DFT results

Experimentally, CoP (Pnma) has a formation enthalpy of -146 kJ/mol (298 K).
Task: estimate the r2SCAN result for orthorhombic cobalt monophosphide.
Answer: energy of formation -0.50 eV/atom

Q: What does r2SCAN give for Ba2MgSeO6 (Fm-3m)?
A: The energy of formation is -2.23 eV/atom.

Q: What does r2SCAN give for body-centered cubic vanadium metal (spin-unpolarized)?
A: The energy of formation is 0.00 eV/atom.

Q: What does r2SCAN give for LaSiAs3 (Pna21)?
A: The energy of formation is -0.80 eV/atom.

Task: estimate the r2SCAN result for Pd2Se3 (Pmmn).
Answer: energy of formation -0.34 eV/atom

Q: What does r2SCAN give for Lu3Co11B4 (P6/mmm)?
A: The energy of formation is -0.31 eV/atom.

Q: What does r2SCAN give for Sc2Fe (I4/mcm) (spin-unpolarized)?
A: The energy of formation is 0.17 eV/atom.

Task: estimate the r2SCAN result for TlLa3O6 (Cmc21).
Answer: energy of formation -2.98 eV/atom